Task: estimate the transition-state theory on ωB97M-V//r²SCAN+rVV10 result for the reaction O-H* + CoCl2(tmeda) → O-CoCl(tmeda)* + HCl (first ligand exchange; tmeda = tetramethylethylenediamine) on α-cristobalite SiO2(101) with 4.9 single silanols per nm² (1.63 nm² cell) (remark: r2SCAN+rVV10 missed its lab check on barriers; the products lie above the transition state; the saddle may be that of another motion).
Answer: log10(k/s⁻¹) from the adsorbed state at 100 °C -1.7, log10(k/s⁻¹) from the adsorbed state at 200 °C 1.2, log10(k/s⁻¹) from the adsorbed state at 300 °C 3.2 and log10(k/s⁻¹) from the adsorbed state at 400 °C 4.5